Calculated properties

Crystal, Symmetry, Case, Theory, Remark, Result
"SiO2(101) (α-cristobalite, 4.9 single silanols/nm²)", -, "band of the torsion of OH bonded to Hf (one mode per cell) at the reacting site before the step Hf-O-H* + InMe3 → Hf-O-InMe2* + CH4 (earlier: HfCl4 binds at O-H and loses Cl as HCl, then H2O replaces the grafted group's Cl with OH, releasing HCl (three times)), 1.6 nm² supercell", rev-vdW-DF2, "such values missed their lab check in r2SCAN+rVV10; less sure, as it couples to atoms that were held", vibrational frequency in the harmonic approximation 419 cm^-1
zinc-blende InP, F-43m, "N on P's site next to a vacancy of In, charge -3, C3v symmetry, local vibrational mode: the highest of 2, 2-fold degenerate", HSE06 at r2SCAN's lattice, -, harmonic frequency calculated in the 64-atom host supercell with one k-point 593 cm^-1
zinc-blende GaP, F-43m, "Si on Ga's site next to a vacancy of Ga, charge -2, Cs symmetry, local vibrational mode: the 2nd highest of 4", RPBE at r2SCAN's lattice, -, harmonic frequency calculated in the 64-atom host supercell with one k-point 439 cm^-1
"hydroxylated α-Al2O3(0001), with 15.3 bridging OH per nm²", -, "band of the antisymmetric C-H stretch of CH3 bonded to C (mixed with the antisymmetric C-H stretch of CH2 bonded to C and Zn; 2 modes per cell) at the reacting site after the step O-SiMe3* + ZnEt2 → O-ZnEt* + SiMe3Et (earlier: SiMe3(NMe2) binds at O-H and loses NMe2 as HNMe2), 1.4 nm² cell", rev-vdW-DF2, such values missed their lab check in r2SCAN+rVV10; the product may have lower forms, intensity-weighted mean harmonic frequency 2953 cm^-1
"aminated monoclinic HfO2(001), with 3.8 bridging NH2 and 3.8 bridging OH per nm²", -, "band of the antisymmetric N-H stretch of weakly hydrogen-bonded NH2 bonded to two Hf (2 modes per cell) at the reacting site after the step N-H* + HfCl4 → N-HfCl3* + HCl, 1.1 nm² cell", DFT-PBEsol, such values missed their lab check in r2SCAN+rVV10; the product may have lower forms, intensity-weighted mean harmonic frequency 3442 cm^-1
bare amorphous InGaZnO4, -, "loss peak (mostly the symmetric C-H stretch of CH3 bonded to Al; the higher in wavenumber of 2 such) in the infrared difference spectrum (after less before, reacting groups only, field normal to the surface, 20 cm-1 line width) of the step AlMe2* → AlMe* + Me* (earlier: AlMe3 monomer dissociates at its bond to Me), 1.2 nm² cell", r2SCAN+rVV10, "such values missed their lab check in r2SCAN+rVV10; one small patch, and a learned potential made the glass; the product may have lower forms", vibrational frequency in the harmonic approximation 2990 cm^-1
2H-tungsten diselenide, -, "niobium atom occupying a tungsten lattice site adjacent to a phosphorus atom occupying a selenium lattice site, 2H polytype, at the measured lattice, charge 0, Cs symmetry, local vibrational mode: the 3rd highest of 3, mainly a stretch of W-P", DFT-PBEsol, -, vibrational frequency in the harmonic approximation 350 cm^-1
Ir(111) with fcc-site O at one-quarter-monolayer coverage in a (2×2) arrangement, -, "band of the symmetric C-H stretch of CH2 bonded to C and Ir (one mode per cell) at the reacting site after the step Pt(MeCp)Me3 → C9H15Pt* + H* (Pt(MeCp)Me3 dissociates at a C-H bond of the ring's methyl), 1.0 nm² supercell", DFT-PBEsol, such values missed their lab check in r2SCAN+rVV10; the product may have lower forms, vibrational frequency in the harmonic approximation 2963 cm^-1
MgO(111) surface carrying 13.1 bridging OH groups per nm², -, "band of the O-H stretch of weakly hydrogen-bonded OH bonded to three Mg (2 modes per cell) at the reacting site after the step O-H* + Hf(NMe2)4 → O-Hf(NMe2)3* + HNMe2, 0.9 nm² supercell", r2SCAN+rVV10, such values missed their lab check in r2SCAN+rVV10; the product may have lower forms, "intensity-weighted mean harmonic frequency 3892 cm^-1; harmonic freq. (deuterated, H → D) 2833 cm^-1"
clean Mo(110) surface, -, "band of the bend of CH bonded to two C and Mo (mixed with the bend of CH bonded to two C and two Mo; the 3rd highest in wavenumber of 6 such; 2 modes per cell) at the reacting site after the step aniline → NHPh* + H* (aniline dissociates at a bond to H), 1.1 nm² supercell", DFT-PBEsol, such values missed their lab check in r2SCAN+rVV10; the product may have lower forms, intensity-weighted mean harmonic frequency 1039 cm^-1
bare Ru(0001), -, "band of the umbrella of CH3 bonded to three Ru (one mode per cell) at the reacting site after the step AlMe2(OiPr) → AlMe(OiPr)* + Me*, 1.0 nm² cell", rev-vdW-DF2, such values missed their lab check in r2SCAN+rVV10; the product may have lower forms, vibrational frequency in the harmonic approximation 1162 cm^-1
β-Si3N4(0001) with NH2 and NH coverages of 6.0 and 6.0 nm⁻², -, "band of the antisymmetric C-H stretch of CH3 bonded to N (the higher in wavenumber of 2 such; 2 modes per cell) at the reacting site before the step N-Hf(NH2)(NMe2)2* + NH3 → N-Hf(NH2)2(NMe2)* + HNMe2 (earlier: Hf(NMe2)4 binds at N-H and loses NMe2 as HNMe2, then NH3 replaces the grafted group's NMe2 with NH2, releasing HNMe2), 1.5 nm² supercell", r2SCAN+rVV10, such values missed their lab check in r2SCAN+rVV10, "intensity-weighted mean harmonic frequency 3064 cm^-1; anharmonic vibrational frequency in the Morse approximation 2930 cm^-1; harmonic freq. (deuterated, H → D) 2265 cm^-1"
GaSb (gallium antimonide), -, "interstitial hydrogen, charge +1, C3v symmetry, local vibrational mode: the highest of 2, mainly a stretch of Sb-H", PBEsol at r2SCAN's lattice, "rough, as the stretch pulls hard on its neighbours", harmonic frequency calculated in the 64-atom host supercell with one k-point 1689 cm^-1
"hydroxylated monoclinic ZrO2(-111), with 4.5 bridging OH per nm²", -, "band of the Hf-O stretch of O bonded to Hf and two Zr (one mode per cell) at the reacting site after the step O-H* + HfCl4 → O-HfCl3* + HCl, 1.3 nm² cell", rev-vdW-DF2, such values missed their lab check in r2SCAN+rVV10; the product may have lower forms, vibrational frequency in the harmonic approximation 632 cm^-1
bare Co(0001), -, "band of the Mo-O stretch of O bonded to Co and Mo (one mode per cell) at the reacting site after the step MoO2Cl2 → MoO2Cl* + Cl*, 0.8 nm² cell", DFT-PBEsol, such values missed their lab check in r2SCAN+rVV10; the product may have lower forms, vibrational frequency in the harmonic approximation 782 cm^-1
wurtzite GaN, P63mc, "B on Ga's site next to Sn on Ga's site, charge +1, C1 symmetry, local vibrational mode: the 2nd highest of 7", HSE06 at r2SCAN's lattice, may lie within the host's longitudinal optical band, vibrational frequency in the harmonic approximation 774 cm^-1
H/Si(100)-(2×1) at 1 ML coverage (one H on each dimerized Si), -, "gain peak (mostly the C-O stretch of O bonded to C and Ir) in the infrared difference spectrum (after less before, reacting groups only, field normal to the surface, 20 cm-1 line width) of the step Si-H* + Ir(acac)3 → Si-Ir(acac)2* + Hacac, 1.2 nm² supercell", r2SCAN+rVV10, the product may have lower forms, vibrational frequency in the harmonic approximation 1567 cm^-1
2H-MoS2, P63/mmc, "N on S's site next to a vacancy of S, 2H polytype, at the measured lattice, charge -1, C3v symmetry, local vibrational mode: the 2nd highest of 2", RPBE, may lie within the host's longitudinal optical band, vibrational frequency in the harmonic approximation 481 cm^-1
cubic CaF2 (calcium fluoride), Fm-3m, "sodium atom occupying a calcium lattice site adjacent to a fluorine self-interstitial, charge 0, Cs symmetry, local vibrational mode: the 2nd highest of 3, mainly a stretch of Ca-F", PBEsol at r2SCAN's lattice, the structure may be metastable in r2SCAN; the structure changed as it relaxed; may lie within the host's longitudinal optical band, harmonic frequency calculated in the 72-atom host supercell with one k-point 450 cm^-1
zinc-blende GeSi, F-43m, "interstitial fluorine adjacent to interstitial oxygen, an ordered alloy, charge +1, Cs symmetry, local vibrational mode: the 5th highest of 5, in a phonon gap", DFT-r2SCAN, "its lab check passed, but had no case like this", vibrational frequency in the harmonic approximation 271 cm^-1; ω_harm (¹⁶O→¹⁸O at defect O) 267 cm^-1; harmonic vibrational frequency with silicon-30 substituted for silicon-28 at a site 1.61 Å from the defect's oxygen atom 269 cm^-1
AlN (aluminum nitride), -, "boron atom occupying an aluminum lattice site adjacent to an yttrium atom occupying an aluminum lattice site, charge 0, Cs symmetry, local vibrational mode: the highest of 3, mainly a stretch of N-B", PBEsol at r2SCAN's lattice, -, vibrational frequency in the harmonic approximation 1051 cm^-1
"(001) face of germanium (2×1 structure, rest of the surface covered with Cl)", -, "band of the antisymmetric deformation of SiH3 bonded to Ge (2 modes per cell) at the reacting site after the step SiH4(g) → SiH3* + H* (at the two atoms of one dimer (bare Ge and bare Ge)), 2.6 nm² supercell", r2SCAN+rVV10, the product may have lower forms, "intensity-weighted mean harmonic frequency 930 cm^-1; harmonic freq. (deuterated, H → D) 667 cm^-1"
hexagonal lanthana, -, "germanium atom occupying a lanthanum lattice site adjacent to an oxygen self-interstitial, charge -1, C1 but nearly Cs symmetry, local vibrational mode: the 3rd highest of 5, mostly of atoms other than the defect's O", DFT-r2SCAN, "its lab check passed, but had no case like this; the structure may be metastable in r2SCAN; the structure changed as it relaxed", vibrational frequency in the harmonic approximation 652 cm^-1
cubic indium(III) oxide, -, "aluminum atom occupying an indium lattice site, charge +1, C2 symmetry, local vibrational mode: the 2nd highest of 2, mostly of atoms other than the defect's Al, in a phonon gap", DFT-r2SCAN, "its lab check passed, but had no case like this; may lie within the host's longitudinal optical band", vibrational frequency in the harmonic approximation 268 cm^-1